First-principles data

| Formula | Symmetry | Case | Theory | Density of states within about 0.2 eV of the Fermi level [states/eV per atom] |
|---|---|---|---|---|
| Cr₄N | Fdd2, no. 43 | (0 1 0) surface plane, 6.9 Å thin film | hybrid DFT (HSE06) | 0.496 |